Calculated properties

At the PBEsol level, the lanthanum copper aluminum silicide LaCuAl4Si2 (P4/mmm, No. 123) shows an electron-phonon-coupling-weighted log-average phonon energy of 16.4 meV, a London penetration depth λL in the clean limit of 57 nm, a ξ_clean of 201 nm, a relative width of the superconducting gap distribution on the Fermi surface of 48 % and a product λ⟨ω²⟩ of EPC constant and mean square phonon frequency of 344 meV².